Relaxed structures from a DFT study of a Si vacancy near the interface of SiO2 on Si0.75Ge0.25(001) strained to Si

They can include metastable forms and reference structures, such as a clean host or a free molecule. Learned potentials proposed many of the starting structures, and made any amorphous part.

A periodic cell (Ge20H6O69Si112, charge +1, net moment 1 μB), relaxed in r2SCAN:
207
Lattice="10.8886 0 0 0 10.8886 0 0.5327 0.1803 30.2467" pbc="T T T"
O 2.842 8.198 0.159
O 8.356 2.715 0.26
Si 4.437 4.118 0.632
Si 1.683 7.102 0.59
Si 3.962 9.322 0.63
Si 1.306 1.28 0.706
Si 9.171 9.105 0.747
Si 7.278 1.569 0.76
Si 9.473 3.783 0.842
Si 7.486 7.375 0.764
Si 2.845 5.418 1.843
Si 5.612 8.205 1.941
Si 2.852 0.041 1.974
Si 8.357 5.528 1.982
Si 0.126 8.206 1.968
Si 5.714 2.774 2.055
Si 8.322 10.853 2.095
Si 0.082 2.611 2.181
Si 4.247 1.406 3.322
Si 1.54 4.073 3.316
Si 4.237 6.777 3.253
Si 1.501 9.552 3.342
Si 7.033 4.151 3.399
Si 9.741 6.813 3.386
Si 6.885 9.554 3.406
Si 9.645 1.28 3.515
Si 2.913 2.764 4.713
Ge 5.568 5.452 4.742
Si 2.907 8.173 4.653
Si 8.331 8.197 4.716
Ge 5.545 0.028 4.79
Si 8.348 2.758 4.783
Ge 0.187 5.412 4.765
Ge 0.155 10.821 4.839
Ge 1.554 1.393 6.14
Ge 1.59 6.83 6.138
Ge 6.981 6.842 6.14
Si 4.19 9.502 6.133
Ge 6.969 1.413 6.179
Si 4.237 4.079 6.156
Si 9.704 4.062 6.174
Si 9.645 9.487 6.197
Si 8.343 5.432 7.515
Si 0.153 8.148 7.523
Si 5.582 8.2 7.522
Si 2.881 10.875 7.524
Si 0.168 2.725 7.553
Si 5.59 2.763 7.561
Si 2.934 5.444 7.558
Si 8.329 10.9 7.565
Si 4.22 1.38 8.865
Si 9.679 1.393 8.93
Si 1.564 4.06 8.883
Si 7.004 4.091 8.908
Si 4.285 6.83 8.932
Si 9.69 6.788 8.872
Si 1.515 9.506 8.869
Si 6.941 9.539 8.893
Ge 11.048 5.391 10.25
Si 8.325 8.161 10.206
Si 2.928 2.737 10.275
Si 8.341 2.776 10.327
Ge 5.675 5.447 10.345
Si 2.894 8.199 10.254
Ge 5.552 10.916 10.278
Ge 11.039 10.853 10.276
Ge 1.55 6.782 11.639
Si 9.609 9.478 11.614
Ge 1.573 1.347 11.655
Ge 6.919 1.431 11.705
Si 4.272 4.074 11.692
Si 9.725 4.098 11.739
Si 4.19 9.553 11.672
Ge 7.125 6.84 11.789
Si 10.905 8.04 12.92
Si 11.068 2.674 13.028
Si 5.578 8.214 12.992
Si 8.244 10.821 12.975
Si 2.932 5.422 13.052
Si 2.848 10.86 13.124
Si 5.602 2.824 13.173
Si 8.632 5.554 13.275
Si 9.598 1.293 14.251
Si 1.338 9.387 14.283
Si 1.529 4.062 14.361
Si 4.266 6.884 14.362
Si 6.883 9.527 14.397
Si 4.187 1.422 14.511
Si 7.071 4.222 14.518
Ge 10.884 5.445 15.582
Si 2.777 8.171 15.646
Si 10.857 10.738 15.589
Si 8.368 2.656 15.709
Si 3.009 2.964 15.947
Ge 5.753 5.745 15.854
Si 8.151 8.27 15.916
Ge 5.567 10.911 15.92
O 1.034 0.888 16.284
Si 10.075 3.654 16.948
Si 1.695 6.596 16.992
Si 4.147 4.624 17.07
Si 3.907 9.614 17.074
Si 9.378 9.799 17.147
Si 7.268 1.198 17.163
Si 0.789 2.008 17.435
O 2.312 2.591 17.432
O 2.881 5.587 17.517
Ge 6.851 7.186 17.55
O 8.358 10.978 17.695
H 2.98 10.557 17.76
H 9.639 4.071 18.293
O 0.991 7.204 18.319
O 6.695 2.069 18.413
O 4.929 4.069 18.386
O 9.944 9.012 18.464
Si 5.245 8.571 18.646
O 11.159 1.232 18.752
Si 6.24 3.457 19.113
O 7.491 4.5 19.141
O 9.529 6.443 19.184
Si 10.584 7.683 19.153
Si 7.958 6.046 19.405
O 5.862 9.863 19.46
O 4.66 7.546 19.785
Si 10.898 1.239 20.351
O 5.793 3.14 20.613
O 11.068 8.127 20.628
O 9.311 1.169 20.717
O 0.645 2.609 20.89
O 0.693 10.774 20.94
O 4.633 0.804 21.034
O 7.712 6.346 20.987
Si 5.61 10.414 20.976
O 3.221 2.972 21.265
Si 4.513 7.678 21.406
Si 4.684 2.359 21.488
Si 10.94 9.429 21.589
O 7.031 10.867 21.563
O 1.555 4.972 21.651
Si 8.587 0.231 21.839
Si 1.742 3.351 21.809
O 2.994 7.279 21.769
O 4.902 9.206 21.8
O 9.356 9.694 21.837
O 5.487 6.676 22.204
Si 6.986 6.121 22.428
Si 2.294 6.069 22.585
O 6.976 4.558 22.865
O 5.197 2.536 23.012
O 0.796 9.15 22.985
O 8.735 0.938 23.276
O 1.466 2.823 23.307
O 3.452 5.241 23.358
O 7.671 6.976 23.618
O 1.305 6.681 23.699
Si 6.204 3.505 23.839
H 1.931 3.215 24.054
Si 0.645 8.075 24.181
O 9.987 7.794 24.462
Si 8.094 1.203 24.729
O 7.214 2.562 24.67
O 5.345 4.375 24.902
Si 3.918 5.119 24.892
Si 8.572 7.232 24.94
O 7.187 10.801 25.153
O 1.337 8.641 25.508
O 2.757 4.194 25.554
O 4.039 6.579 25.562
O 8.754 5.825 25.739
O 9.325 1.441 25.75
O 7.943 8.36 25.926
O 5.428 8.843 25.958
H 2.83 10.607 26.071
Si 6.878 9.56 26.159
O 0.764 2.689 26.4
Si 4.532 7.672 26.653
Si 2.138 9.453 26.653
Si 10.155 2.243 26.874
Si 2.039 3.567 26.856
O 9.361 3.622 27.218
Si 8.979 5.202 27.217
O 3.232 8.409 27.282
O 3.119 2.623 27.598
O 5.286 4.171 27.656
O 6.935 10.191 27.658
O 1.637 4.795 27.818
O 5.39 6.851 27.77
O 1.097 9.985 27.777
O 10.187 6.041 27.935
O 5.39 1.465 27.972
O 7.604 5.384 28.042
O 10.341 1.206 28.115
Si 4.578 2.833 28.255
Si 6.024 5.465 28.323
Si 6.171 0.251 28.72
Si 0.592 5.549 28.784
Si 11.029 10.788 28.799
O 9.931 9.758 29.419
O 1.396 6.754 29.508
O 5.119 10.22 29.545
H 7.742 7.308 29.578
O 7.242 0.951 29.704
O 4.446 3.123 29.849
O 10.942 4.478 29.862
O 5.787 5.379 29.936
H 2.372 2.413 29.978
O 0.971 0.358 30.108

A periodic cell (Ge20H6O69Si112, charge +1, net moment 1 μB), relaxed in r2SCAN:
207
Lattice="10.8886 0 0 0 10.8886 0 0.5327 0.1803 30.2467" pbc="T T T"
O 2.823 8.241 0.157
O 8.335 2.754 0.255
Si 4.421 4.158 0.624
Si 1.663 7.146 0.59
Si 3.949 9.361 0.622
Si 1.293 1.328 0.695
Si 7.26 1.605 0.758
Si 9.451 3.823 0.837
Si 7.471 7.424 0.764
Si 9.163 9.153 0.751
Si 2.829 5.461 1.842
Si 5.595 8.25 1.942
Si 2.84 0.09 1.963
Si 8.337 5.572 1.978
Si 0.114 8.259 1.979
Si 5.698 2.821 2.055
Si 8.308 10.899 2.1
Si 0.059 2.651 2.175
Si 4.224 1.459 3.323
Si 1.514 4.121 3.313
Si 4.217 6.826 3.26
Si 7.01 4.203 3.407
Si 9.714 6.86 3.383
Si 1.49 9.621 3.356
Si 6.866 9.599 3.407
Si 9.625 1.333 3.524
Si 2.893 2.823 4.715
Si 2.888 8.227 4.661
Si 8.311 8.244 4.72
Ge 5.522 0.075 4.785
Si 8.33 2.813 4.792
Ge 0.161 5.465 4.763
Ge 5.548 5.506 4.759
Ge 0.146 10.902 4.863
Ge 1.555 6.886 6.137
Si 4.172 9.563 6.145
Ge 1.534 1.497 6.186
Ge 6.941 1.463 6.174
Si 4.202 4.138 6.169
Si 9.678 4.126 6.19
Ge 6.959 6.9 6.166
Si 9.636 9.535 6.189
Si 2.862 0.054 7.532
Si 8.319 0.054 7.546
Si 8.328 5.489 7.544
Si 0.135 8.211 7.538
Si 5.567 2.813 7.557
Si 0.156 2.855 7.62
Si 2.883 5.51 7.568
Si 5.551 8.253 7.552
Si 4.189 1.454 8.874
Si 9.641 1.456 8.903
Si 6.963 4.141 8.907
Si 4.207 6.885 8.941
Si 9.682 6.857 8.905
Si 1.506 9.57 8.88
Si 6.931 9.616 8.897
Si 1.519 4.235 9.011
Si 8.293 8.184 10.231
Ge 5.551 0.099 10.268
Si 2.886 2.804 10.289
Si 8.337 2.822 10.31
Ge 5.587 5.489 10.307
Si 2.863 8.279 10.314
Ge 11.039 10.937 10.28
Ge 11.032 5.642 10.469
Si 9.504 9.661 11.511
Ge 1.569 1.406 11.698
Ge 6.9 1.494 11.69
Si 4.209 4.136 11.697
Si 9.693 4.127 11.736
Ge 6.995 6.854 11.729
Si 4.22 9.62 11.666
Ge 1.511 7.178 11.989
Si 5.551 8.242 13
Si 8.206 10.841 13.019
Si 11.058 2.739 13.053
Si 8.349 5.445 13.125
Si 2.899 5.495 13.12
Si 2.834 10.837 13.119
Si 5.513 2.81 13.193
Si 1.352 9.124 13.984
Si 9.632 1.283 14.228
Si 1.559 4.065 14.427
Si 4.302 6.877 14.41
Si 6.868 9.504 14.441
Si 4.173 1.374 14.532
Si 6.984 4.133 14.524
Si 9.591 6.71 14.641
Si 10.866 10.551 15.406
Si 2.733 8.111 15.64
Si 8.375 2.609 15.69
Si 8.2 8.151 15.832
Si 3.035 2.916 15.915
Ge 11.065 5.323 15.898
Ge 5.768 5.706 15.881
Ge 5.556 10.886 15.911
O 1.09 0.606 16.184
Si 10.116 3.437 16.992
Si 3.881 9.584 17.039
Si 9.41 9.668 17.045
Si 7.309 1.115 17.137
Si 4.206 4.537 17.094
Si 1.809 6.519 17.137
Si 0.831 1.751 17.329
O 2.317 2.414 17.346
O 3.022 5.541 17.649
Ge 6.888 7.143 17.55
O 8.42 10.875 17.583
H 2.995 10.513 17.788
O 5.034 3.909 18.345
O 6.842 1.966 18.444
H 9.737 3.748 18.387
O 10.028 8.923 18.366
O 1.135 7.184 18.456
Si 5.258 8.541 18.587
O 0.359 1.028 18.695
Si 6.353 3.363 19.105
O 7.576 4.441 19.113
O 9.6 6.385 19.149
Si 10.645 7.642 19.161
Si 8.026 5.992 19.383
O 5.847 9.856 19.394
O 4.667 7.529 19.736
Si 10.976 1.171 20.29
O 5.898 3.08 20.61
O 9.387 1.147 20.666
O 11.018 8.115 20.657
O 0.748 2.562 20.753
Si 5.639 10.396 20.92
O 4.661 0.784 21.027
O 7.773 6.299 20.965
O 0.748 10.737 20.966
O 3.304 2.993 21.203
Si 4.537 7.658 21.356
Si 4.744 2.341 21.467
O 7.077 10.855 21.462
O 1.594 4.948 21.592
Si 10.956 9.417 21.622
Si 1.801 3.325 21.714
O 3.017 7.269 21.739
Si 8.616 0.255 21.798
O 4.954 9.179 21.754
O 9.385 9.723 21.889
O 5.513 6.641 22.131
Si 7.01 6.104 22.395
Si 2.314 6.049 22.54
O 6.996 4.549 22.86
O 5.222 2.529 23.002
O 0.818 9.123 23.011
O 8.695 1.013 23.215
O 1.501 2.771 23.201
O 3.47 5.235 23.329
O 7.658 6.979 23.594
O 1.31 6.641 23.654
Si 6.211 3.51 23.837
H 1.924 3.177 23.965
Si 0.65 8.02 24.178
O 9.99 7.737 24.436
Si 8.104 1.231 24.697
O 7.213 2.582 24.694
O 5.344 4.382 24.89
Si 3.923 5.139 24.869
Si 8.558 7.227 24.92
O 7.219 10.816 25.126
O 2.753 4.239 25.546
O 4.058 6.606 25.523
O 1.319 8.55 25.533
O 9.357 1.464 25.696
O 8.706 5.825 25.734
O 7.956 8.379 25.898
O 5.443 8.869 25.935
H 2.77 10.577 25.998
Si 6.895 9.583 26.137
O 0.767 2.731 26.383
Si 4.549 7.693 26.624
Si 2.12 9.426 26.633
Si 10.162 2.263 26.841
Si 2.043 3.606 26.847
O 9.351 3.628 27.201
Si 8.97 5.209 27.208
O 3.251 8.425 27.266
O 3.121 2.655 27.584
O 5.295 4.193 27.65
O 6.938 10.223 27.637
O 5.411 6.871 27.737
O 1.645 4.822 27.829
O 1.093 9.976 27.765
O 10.189 6.054 27.9
O 5.384 1.489 27.969
O 10.347 1.214 28.073
O 7.614 5.394 28.067
Si 4.578 2.86 28.247
Si 6.029 5.489 28.317
Si 6.171 0.274 28.708
Si 0.584 5.579 28.776
Si 11.036 10.807 28.777
O 9.933 9.798 29.423
O 1.372 6.791 29.513
O 5.121 10.238 29.533
H 7.728 7.361 29.576
O 7.233 0.975 29.704
O 4.441 3.157 29.841
O 10.917 4.518 29.856
O 5.766 5.422 29.927
H 2.357 2.483 29.988
O 0.989 0.403 30.07

A periodic cell (Ge20H6O69Si112, charge +1, net moment 1 μB), relaxed in r2SCAN:
207
Lattice="10.8886 0 0 0 10.8886 0 0.5327 0.1803 30.2467" pbc="T T T"
O 2.815 8.195 0.154
O 8.333 2.711 0.251
Si 4.407 4.117 0.629
Si 1.656 7.099 0.584
Si 3.938 9.318 0.621
Si 1.283 1.278 0.702
Si 9.143 9.102 0.738
Si 7.253 1.567 0.754
Si 9.451 3.781 0.83
Si 7.458 7.374 0.753
Si 2.816 5.415 1.839
Si 5.585 8.202 1.933
Si 2.829 0.037 1.965
Si 5.688 2.772 2.049
Si 8.331 5.526 1.966
Si 0.096 8.2 1.961
Si 8.294 10.849 2.087
Si 0.057 2.61 2.173
Si 4.209 6.774 3.246
Si 4.22 1.403 3.316
Si 1.511 4.069 3.312
Si 1.472 9.547 3.332
Si 7.01 4.152 3.388
Si 9.707 6.807 3.381
Si 6.855 9.551 3.399
Si 9.619 1.277 3.506
Si 2.875 8.168 4.643
Si 2.885 2.758 4.707
Ge 5.543 5.448 4.73
Si 8.297 8.193 4.711
Si 8.321 2.756 4.77
Ge 0.153 5.403 4.76
Ge 0.127 10.816 4.828
Ge 5.513 10.911 4.784
Ge 1.525 1.383 6.135
Si 4.212 4.077 6.143
Ge 1.553 6.827 6.126
Ge 6.942 6.841 6.139
Si 4.152 9.499 6.126
Ge 6.938 1.416 6.163
Si 9.675 4.048 6.175
Si 9.613 9.486 6.188
Si 5.56 2.757 7.549
Si 2.901 5.438 7.536
Si 8.313 5.429 7.504
Si 11.01 8.149 7.513
Si 5.532 8.196 7.521
Si 2.848 10.868 7.527
Si 8.296 10.905 7.548
Si 0.139 2.701 7.555
Si 4.191 1.378 8.863
Si 9.646 1.37 8.942
Si 1.552 4.038 8.862
Si 6.971 4.088 8.892
Si 4.217 6.829 8.928
Si 9.659 6.788 8.858
Si 1.476 9.502 8.874
Si 6.895 9.557 8.867
Ge 11.042 5.378 10.205
Si 8.277 8.182 10.162
Si 2.903 2.723 10.283
Si 8.317 2.779 10.314
Ge 5.615 5.439 10.303
Si 2.83 8.192 10.279
Ge 10.997 10.819 10.308
Ge 5.519 10.919 10.282
Si 9.564 9.42 11.639
Ge 1.533 1.341 11.669
Ge 6.902 1.436 11.697
Si 4.252 4.073 11.69
Si 9.709 4.12 11.7
Ge 1.471 6.765 11.667
Ge 7.036 6.862 11.697
Si 4.145 9.557 11.675
Si 11.044 2.7 13.031
Si 10.648 7.799 12.99
Si 5.546 8.224 12.982
Si 8.233 10.829 12.969
Si 2.921 5.431 13.051
Si 8.684 5.752 13.097
Si 2.775 10.813 13.14
Si 5.63 2.866 13.171
Si 9.602 1.293 14.252
Si 1.222 9.249 14.282
Si 1.558 4.049 14.368
Si 4.258 6.887 14.372
Si 6.862 9.544 14.382
Si 4.185 1.427 14.502
Si 7.174 4.324 14.473
Si 10.86 10.715 15.575
Si 8.398 2.697 15.693
Si 2.757 8.155 15.669
Ge 11.119 5.342 15.835
Ge 5.788 5.754 15.836
Si 8.118 8.335 15.94
Ge 5.577 10.934 15.923
Si 3.05 2.968 15.968
O 1.084 0.832 16.255
Si 10.11 3.565 17.026
Si 4.227 4.619 17.096
Si 1.823 6.592 17.133
Si 3.912 9.626 17.053
Si 7.301 1.219 17.155
Si 9.405 9.816 17.157
Si 0.843 1.921 17.438
O 2.35 2.546 17.434
O 3.043 5.626 17.648
Ge 6.866 7.182 17.56
O 8.399 0.121 17.694
H 3.004 10.554 17.78
O 6.775 2.059 18.441
H 9.681 3.941 18.386
O 5.017 4.034 18.386
O 1.088 7.236 18.428
O 9.988 9.008 18.456
Si 5.247 8.577 18.63
O 0.359 1.126 18.757
Si 6.32 3.446 19.136
O 7.558 4.503 19.155
O 9.577 6.45 19.181
Si 10.627 7.699 19.187
Si 8.007 6.054 19.413
O 5.856 9.877 19.436
O 4.651 7.566 19.773
Si 10.956 1.219 20.352
O 5.863 3.134 20.632
O 9.365 1.175 20.707
O 11.052 8.145 20.677
O 0.708 2.611 20.831
O 4.655 0.816 21.037
O 7.752 6.355 20.994
Si 5.63 10.426 20.956
O 0.736 10.777 21.004
O 3.275 3.008 21.234
Si 4.526 7.692 21.396
Si 4.723 2.372 21.487
O 7.063 10.882 21.51
O 1.586 4.985 21.619
Si 10.955 9.443 21.646
Si 8.607 0.263 21.831
Si 1.786 3.364 21.767
O 3.008 7.303 21.777
O 4.939 9.214 21.791
O 9.376 9.729 21.889
O 5.5 6.672 22.169
Si 6.998 6.13 22.424
Si 2.309 6.077 22.572
O 6.989 4.57 22.875
O 5.211 2.55 23.019
O 0.805 9.15 23.04
O 8.704 1 23.256
O 1.5 2.821 23.258
O 3.463 5.25 23.349
O 7.657 6.996 23.62
O 1.305 6.664 23.686
Si 6.209 3.524 23.852
H 1.944 3.215 24.016
Si 0.645 8.043 24.207
O 9.987 7.753 24.468
Si 8.082 1.221 24.725
O 7.208 2.584 24.701
O 5.345 4.397 24.905
Si 3.911 5.13 24.889
Si 8.558 7.232 24.946
O 7.181 10.81 25.134
O 2.751 4.198 25.54
O 4.019 6.589 25.562
O 1.326 8.574 25.554
O 9.323 1.433 25.739
O 8.706 5.822 25.746
O 7.95 8.38 25.922
O 5.43 8.84 25.94
H 2.787 10.587 26.04
Si 6.873 9.571 26.146
O 0.751 2.694 26.379
Si 4.534 7.678 26.65
Si 2.127 9.436 26.663
Si 2.025 3.573 26.84
Si 10.149 2.241 26.863
O 9.348 3.614 27.208
Si 8.956 5.192 27.218
O 3.249 8.425 27.296
O 3.098 2.626 27.588
O 6.917 10.203 27.644
O 5.263 4.171 27.654
O 1.617 4.8 27.801
O 5.397 6.851 27.756
O 1.092 9.976 27.788
O 10.165 6.037 27.924
O 5.362 1.464 27.968
O 10.34 1.203 28.103
O 7.59 5.36 28.06
Si 4.554 2.833 28.251
Si 6.008 5.46 28.324
Si 6.147 0.252 28.713
Si 0.571 5.546 28.774
Si 11.013 10.783 28.798
O 9.907 9.756 29.409
O 1.373 6.75 29.5
O 5.1 10.212 29.534
H 7.711 7.312 29.566
O 7.217 0.951 29.697
O 4.417 3.123 29.843
O 10.922 4.47 29.847
O 5.755 5.381 29.934
H 2.344 2.403 29.965
O 0.942 0.352 30.115

A periodic cell (Ge20H6O69Si112, charge +2), relaxed in r2SCAN:
207
Lattice="10.8886 0 0 0 10.8886 0 0.5327 0.1803 30.2467" pbc="T T T"
O 8.328 2.702 0.248
O 2.814 8.189 0.152
Si 4.403 4.107 0.613
Si 1.654 7.093 0.574
Si 3.937 9.312 0.611
Si 1.277 1.267 0.692
Si 7.249 1.557 0.743
Si 7.454 7.362 0.748
Si 9.14 9.093 0.729
Si 9.445 3.772 0.823
Si 2.811 5.406 1.828
Si 5.581 8.192 1.926
Si 2.825 0.031 1.958
Si 5.682 2.763 2.039
Si 8.321 5.514 1.967
Si 0.094 8.194 1.954
Si 8.29 10.84 2.08
Si 0.051 2.599 2.166
Si 4.201 6.766 3.238
Si 4.215 1.396 3.307
Si 1.502 4.064 3.301
Si 1.47 9.544 3.328
Si 6.995 4.136 3.39
Si 9.705 6.801 3.369
Si 6.852 9.54 3.389
Si 9.611 1.269 3.5
Si 2.874 8.163 4.641
Si 2.875 2.753 4.696
Ge 5.527 5.441 4.73
Si 8.294 8.181 4.7
Si 8.313 2.742 4.772
Ge 0.146 5.399 4.75
Ge 0.12 10.811 4.825
Ge 5.508 10.9 4.771
Ge 1.518 1.383 6.129
Si 4.187 4.067 6.143
Ge 1.544 6.827 6.12
Ge 6.941 6.83 6.127
Si 4.155 9.494 6.123
Ge 6.926 1.39 6.165
Si 9.663 4.052 6.162
Si 9.613 9.47 6.178
Si 5.542 2.744 7.533
Si 11.012 2.716 7.545
Si 2.875 5.438 7.546
Si 8.301 5.421 7.503
Si 11.009 8.146 7.516
Si 5.546 8.185 7.518
Si 2.842 10.864 7.52
Si 8.291 10.869 7.546
Si 4.178 1.373 8.857
Si 9.65 1.356 8.902
Si 1.511 4.048 8.883
Si 6.947 4.074 8.872
Si 4.215 6.836 8.911
Si 9.646 6.785 8.855
Si 1.479 9.504 8.873
Si 6.902 9.518 8.897
Si 8.312 8.141 10.226
Si 2.882 2.736 10.27
Si 8.273 2.729 10.278
Ge 5.598 5.413 10.305
Ge 10.987 5.413 10.269
Si 2.841 8.186 10.274
Ge 10.992 10.846 10.287
Ge 5.518 10.906 10.263
Ge 1.521 1.367 11.649
Si 9.688 3.996 11.629
Si 9.588 9.472 11.641
Ge 6.884 1.407 11.696
Si 4.215 4.07 11.691
Ge 1.504 6.781 11.673
Ge 6.996 6.814 11.712
Si 4.162 9.556 11.657
Si 10.885 8.062 12.986
Si 5.562 8.22 13.015
Si 8.211 10.817 12.979
Si 11.017 2.72 13.07
Si 5.576 2.82 13.138
Si 2.901 5.426 13.066
Si 2.851 10.898 13.135
Si 9.587 1.279 14.247
Si 1.384 9.4 14.3
Si 1.543 4.059 14.408
Si 4.247 6.883 14.371
Si 6.865 9.538 14.431
Si 4.205 1.44 14.546
Si 7.016 4.19 14.51
Si 9.568 6.778 14.496
Si 10.884 10.745 15.576
Si 8.399 2.684 15.686
Si 2.797 8.175 15.688
Ge 11.036 5.395 15.79
Ge 5.798 5.77 15.821
Si 8.221 8.192 15.795
Si 3.01 2.96 15.934
Ge 5.558 10.919 15.899
O 1.055 0.886 16.283
Si 10.086 3.606 17.016
Si 7.273 1.169 17.136
Si 4.206 4.584 17.055
Si 1.804 6.594 17.096
Si 3.932 9.628 17.098
Si 9.413 9.747 17.091
O 2.327 2.6 17.433
Si 0.816 1.981 17.459
Ge 6.915 7.189 17.538
O 3.026 5.611 17.574
O 8.355 10.907 17.595
H 2.99 10.561 17.773
O 5.027 4.001 18.32
O 6.805 2.029 18.428
H 9.634 3.985 18.363
O 1.085 7.2 18.411
O 9.977 8.955 18.399
Si 5.303 8.582 18.629
O 11.198 1.173 18.757
Si 6.315 3.418 19.11
O 7.543 4.484 19.134
O 9.582 6.418 19.173
Si 10.625 7.67 19.172
Si 8.01 6.027 19.408
O 5.913 9.873 19.444
O 4.715 7.542 19.75
Si 10.922 1.233 20.359
O 5.827 3.118 20.593
O 11.049 8.149 20.646
O 9.331 1.175 20.708
O 0.673 2.619 20.847
O 4.64 0.801 21.007
O 7.752 6.332 20.981
Si 5.63 10.42 20.961
O 0.709 10.78 20.977
O 3.249 2.987 21.218
Si 4.54 7.672 21.373
Si 4.699 2.354 21.467
O 1.577 4.979 21.615
Si 10.938 9.442 21.624
O 7.04 10.895 21.554
O 3.018 7.276 21.725
Si 8.594 0.254 21.841
Si 1.769 3.36 21.773
O 4.927 9.2 21.768
O 9.354 9.712 21.853
O 5.508 6.662 22.163
Si 7.001 6.11 22.418
Si 2.315 6.073 22.555
O 6.982 4.548 22.855
O 5.202 2.534 22.992
O 0.788 9.153 23.015
O 8.736 0.969 23.271
O 1.495 2.818 23.264
O 3.465 5.243 23.334
O 7.666 6.972 23.61
O 1.327 6.682 23.667
Si 6.201 3.502 23.832
H 1.941 3.213 24.022
Si 0.646 8.05 24.19
O 9.992 7.739 24.456
Si 8.085 1.204 24.726
O 7.202 2.56 24.675
O 5.337 4.371 24.89
Si 3.91 5.118 24.876
Si 8.565 7.217 24.937
O 7.181 10.795 25.132
O 2.742 4.196 25.532
O 1.323 8.595 25.532
O 4.028 6.575 25.55
O 8.712 5.808 25.74
O 9.311 1.428 25.754
O 7.951 8.362 25.911
O 5.429 8.828 25.935
H 2.797 10.591 26.049
Si 6.874 9.553 26.139
O 0.746 2.689 26.378
Si 4.53 7.666 26.639
Si 2.128 9.435 26.653
Si 2.022 3.566 26.833
Si 10.146 2.236 26.868
O 9.347 3.609 27.22
Si 8.955 5.186 27.215
O 3.241 8.41 27.281
O 3.098 2.619 27.577
O 5.268 4.161 27.648
O 6.917 10.185 27.64
O 1.617 4.788 27.804
O 5.388 6.843 27.755
O 1.093 9.966 27.785
O 10.164 6.033 27.924
O 5.364 1.454 27.96
O 10.345 1.2 28.111
O 7.59 5.362 28.058
Si 4.554 2.824 28.237
Si 6.006 5.454 28.315
Si 6.148 0.24 28.7
Si 0.57 5.54 28.767
Si 11.014 10.772 28.791
O 9.905 9.746 29.405
O 1.371 6.746 29.495
O 5.098 10.207 29.531
H 7.708 7.295 29.563
O 7.215 0.938 29.692
O 4.414 3.111 29.835
O 10.921 4.474 29.855
O 5.753 5.373 29.929
H 2.338 2.395 29.956
O 0.939 0.333 30.119
